Computed values

Al-terminated Al₃Ta(110) with an adlayer of CHC, 1.4 nm² cell by RPBE//rev-vdW-DF2 (remark: not checked against measurements; the surface itself rearranges; at best metastable in rev-vdW-DF2; may be far too high, as forms that rebuild the surface were set aside) → adlayer formation energy per adsorbate at 8.6/nm², with gaseous CH₄ and H₂ as reference states 4.07 eV
TiN(100) (clean surface), (benzene)(1,3-cyclohexadiene)ruthenium adsorbed, 1.16 nm² cell by transition-state theory on rev-vdW-DF2//r2SCAN+rVV10 (remark: not checked against measurements; the adsorbed molecule has a nearly broken bond) → Arrhenius activation energy of molecular desorption at 250 °C 0.85 eV, log10 of the molecular desorption rate constant in s⁻¹ at 150 °C 8.4, log10 of the molecular desorption rate constant in s⁻¹ at 250 °C 10.4, log10 of the molecular desorption rate constant in s⁻¹ at 350 °C 11.7, log10 of the molecular desorption rate constant in s⁻¹ at 450 °C 12.6
tetragonal Ca₅Hg₃ in #140, r2SCAN structure by LAK + Boltzmann transport with a constant relaxation time (remark: the same calculation in r2SCAN missed its lab check on Hall coefficients for a constant mean free path) → weak-field ordinary Hall coefficient at 295 K with the magnetic field along the a axis 0.864 ×10⁻¹⁰ m³/C, low-field ordinary RH (295 K, H ∥ c) -4.69 ×10⁻¹⁰ m³/C, ordinary Hall coefficient R0 in the weak-field limit at 295 K, averaged over directions (negative for electron-like carriers) -0.988 ×10⁻¹⁰ m³/C
gas-phase dissociation GaMe2(OEt) → GaMe2 + OEt by ωB97M-V//ωB97X-D3(BJ) (remark: not checked against measurements; a structure keeps a stray imaginary mode) → BDE(0 K) 4.00 eV
orthorhombic Ba₂Bi₃ in #71, r2SCAN structure, axes a < b < c by LAK + Boltzmann transport with a constant mean free path (remark: the same calculation in r2SCAN missed its lab check; without dispersion, so weakly bound layers or chains may lie too far apart; so anisotropic that a polycrystal's value can lie far from the mean) → apparent carrier concentration from the magnitude of the mean Hall coefficient at 295 K 0.468 ×10²² cm⁻³, Hall mobility per nm of mean free path at 295 K 5.00 cm²/(V s)
gas-phase reaction CdF2 → CdF + F by CCSD(T)//PBE0-D3(BJ) → ΔH_diss(298 K) of the bond 427.1 kJ mol⁻¹
AlN (0001) face covered with adsorbed hydrogen, reaction Mg(C5H5)2(g) + H* → MgC5H5* + C5H6(g) (exchange with a surface group; the molecule's C atom bonds to the surface group's H atom, and the rest of the molecule stays on the surface) at a surface Al atom, H on three top atoms in four, 1.00 nm² cell by HSE06-D3(BJ)//r2SCAN+rVV10 (remark: not checked against measurements; the product isn't quite the equation's) → reaction energy excluding product desorption (separated reactants to adsorbed products) -3.11 eV
elementary step CH₃C(O)₂CHC(CH₃)O* + * → CH₃C(O)₂CHC(CH₂)O* + H* on Ru(10-15) by rev-vdW-DF2 (remark: not checked against measurements) → reaction energy with each species adsorbed separately -0.70 eV